{"compound": "CeUO5", "space_group": "C2/c", "method": "r2SCAN with spin–orbit coupling", "hole-band spin splitting [meV]": 0.00, "k-linear spin-splitting coefficient of the valence band [eV Å]": 0.00, "SOC-induced conduction-band spin splitting [meV]": 0.00, "conduction-band spin-splitting coefficient α [eV Å]": 0.00}
{"compound": "RbBeInCl4", "space_group": "P21/m", "method": "r2SCAN+rVV10", "mean atomic volume [A^3/atom]": 26.9}
{"compound": "CsYTeSe", "space_group": "R3m", "method": "r2SCAN+rVV10", "VB1–VB2 splitting [eV]": 0.00}
{"compound": "Sr2Cu3Zn", "space_group": "Fmmm", "method": "r2SCAN meta-GGA", "first-neighbor distance r(Cu–Cu) [angstrom]": 2.44, "minimum copper–zinc bond distance d_min [angstrom]": 2.49, "minimum strontium–copper bond distance d_min [angstrom]": 3.25, "minimum strontium–zinc bond distance d_min [angstrom]": 3.29}
{"compound": "Y4PtS3", "space_group": "Cmmm", "method": "r2SCAN meta-GGA", "single-crystal elastic constant C44 [GPa]": 36.9, "single-crystal elastic constant C55 [GPa]": 75.0, "single-crystal elastic constant C66 [GPa]": 33.7}
{"compound": "HgTi2Br6", "space_group": "C2/m", "method": "HSE06 hybrid DFT", "calculated smallest valence-to-conduction band separation at the same k-point [eV]": 1.97, "calculated band gap including spin-orbit coupling [eV]": 1.89}
{"compound": "Sr5Cu2N4", "space_group": "P4/ncc", "method": "r2SCAN meta-GGA", "hole eff. mass (ab plane) [m₀]": 10, "hole effective mass along c [m₀]": 17}
{"compound": "CeCuAsH", "space_group": "P-3m1", "method": "r2SCAN meta-GGA", "density of states at the Fermi level [per eV per atom]": 0.13}
{"compound": "KRuAsO6", "space_group": "P312", "method": "r2SCAN shifted to the HSE06 gap", "calculated onset–gap separation (E_onset − E_gap) [eV]": 0.01, "energy at which direct absorption first reaches 10 per micrometre [eV]": 1.70, "direct absorption coefficient at 589 nm [per μm]": 23, "theoretical maximum power conversion efficiency of a 0.5 μm thick solar cell from direct absorption [%]": 26.0}
{"compound": "AgInF4", "space_group": "P21/c", "method": "r2SCAN meta-GGA", "band gap pressure coefficient [meV/GPa]": -51.3, "calculated band gap volume deformation potential [eV]": 2.31, "calculated dE_g^dir/d ln V [eV]": 2.31, "bulk modulus −V(∂P/∂V) [GPa]": 45.0}
{"compound": "Ta2Fe5AlB2", "space_group": "P4/mbm", "method": "r2SCAN meta-GGA", "mean atomic volume [A^3/atom]": 10.7}
{"compound": "C13H14ClN5", "space_group": "P-1", "method": "r2SCAN+rVV10", "minimum carbon–hydrogen bond distance d_min [angstrom]": 1.08, "minimum carbon–nitrogen bond distance d_min [angstrom]": 1.31, "minimum carbon–chlorine bond distance d_min [angstrom]": 1.74}
{"compound": "Y2Pt5Cu5", "space_group": "Pmmm", "method": "r2SCAN meta-GGA", "interband contribution to ε2 at 3 eV": 10, "interband contribution to ε2 at 5 eV": 6.8}
{"compound": "Rb3Ba2NpTe6", "space_group": "C2/m", "method": "HSE06 hybrid DFT", "calculated bandgap energy [eV]": 0.58}
{"compound": "C7H9AgF4O4S2", "space_group": "P-1", "method": "r2SCAN+rVV10", "calculated smallest valence-to-conduction band separation at the same k-point [eV]": 3.25}
{"compound": "LaAuIn6", "space_group": "P4/mmm", "method": "r2SCAN meta-GGA", "EFG Vzz (La) [×10²¹ V/m²]": 3.11, "asymmetry parameter of the electric field gradient at La": 0.00, "magnitude of the La quadrupole coupling constant [MHz]": 15.5, "max. NQR freq. (La) [MHz]": 3.32}